Calculated properties

Calculations on PdAs₂ (palladium diarsenide) [Pnnm, no. 58] with DFT (r2SCAN) yield an unscreened Drude plasma frequency ħω_p of 3.49 eV, a minimum principal-axis bare plasma energy ħω_p,min of 3.14 eV, an energy of the lowest-lying plasmon of 19.11 eV, a solar absorptance at zero transmittance of 44 %, a luminous transmittance T_lum for a 10 nm thin film of 17 % and a hyperbolic window width of 0.00 eV.

With DFT (r2SCAN), we obtain for Mg₁₃Ag₃ [P-6m2, no. 187] an unscreened Drude plasma frequency ħω_p of 6.17 eV, a minimum principal-axis bare plasma energy ħω_p,min of 6.10 eV, an energy of the lowest-lying plasmon of 10.73 eV, a −Re(ε)/Im(ε) at a wavelength of 633 nm of 1.5, a solar absorptance at zero transmittance of 17 % and a luminous transmittance T_lum for a 10 nm thin film of 18 %.

Calculations on Pd₄Cu₂Ag₃ [C2/m, no. 12] with DFT (r2SCAN) yield an unscreened Drude plasma frequency ħω_p of 5.84 eV, a minimum principal-axis bare plasma energy ħω_p,min of 5.53 eV, a −Re(ε)/Im(ε) at a wavelength of 633 nm of 0.48, a solar absorptance at zero transmittance of 35 %, a luminous transmittance T_lum for a 10 nm thin film of 29 % and a hyperbolic window width of 0.00 eV.

With r2SCAN+rVV10, we obtain for BaRhSb₂ [Cmcm, no. 63] an unscreened Drude plasma frequency ħω_p of 3.59 eV, a minimum principal-axis bare plasma energy ħω_p,min of 2.70 eV, an energy of the lowest-lying plasmon of 12.19 eV, a −Re(ε)/Im(ε) at a wavelength of 633 nm of 0.01, a solar absorptance at zero transmittance of 48 % and a luminous transmittance T_lum for a 10 nm thin film of 34 %.

With DFT (r2SCAN), we obtain for Au₈Zn₂Al [C2/m, no. 12] an unscreened Drude plasma frequency ħω_p of 6.69 eV, a minimum principal-axis bare plasma energy ħω_p,min of 6.11 eV, a −Re(ε)/Im(ε) at a wavelength of 633 nm of 1.1, a solar absorptance at zero transmittance of 24 %, a luminous transmittance T_lum for a 10 nm thin film of 30 % and a hyperbolic window width of 0.00 eV.

Calculations on CaYAg2Ga4 [Amm2] with DFT (r2SCAN) yield an unscreened Drude plasma frequency ħω_p of 3.79 eV, a minimum principal-axis bare plasma energy ħω_p,min of 3.50 eV, an energy of the lowest-lying plasmon of 13.36 eV, a −Re(ε)/Im(ε) at a wavelength of 633 nm of 0.15, a solar absorptance at zero transmittance of 40 % and a luminous transmittance T_lum for a 10 nm thin film of 24 %.

With DFT (r2SCAN), we obtain for NdNiGa₂ [Cmmm, no. 65] an unscreened Drude plasma frequency ħω_p of 4.55 eV, a minimum principal-axis bare plasma energy ħω_p,min of 2.36 eV, an energy of the lowest-lying plasmon of 13.65 eV, a −Re(ε)/Im(ε) at a wavelength of 633 nm of 0.19, a solar absorptance at zero transmittance of 44 % and a luminous transmittance T_lum for a 10 nm thin film of 36 %.

With DFT (r2SCAN), we obtain for ZrMoAl [Imma, no. 74] an unscreened Drude plasma frequency ħω_p of 4.25 eV, a minimum principal-axis bare plasma energy ħω_p,min of 4.03 eV, an energy of the lowest-lying plasmon of 18.01 eV, a −Re(ε)/Im(ε) at a wavelength of 633 nm of 0.22, a solar absorptance at zero transmittance of 37 % and a luminous transmittance T_lum for a 10 nm thin film of 20 %.